Calculated properties

| Crystal | System | Theory | Remark | Transition level above valence band of bixbyite In2O3 (+2/0) [eV] |
|---|---|---|---|---|
| O vacancy with added H and F near the interface of amorphous Al2O3 on bixbyite In2O3(001) | 0.0 Å deep in bixbyite-phase In2O3, relative to interface 1 | HISS | one site in one model; one charge is only metastable; the same calculation in HSE06 missed its lab check | 3.89 |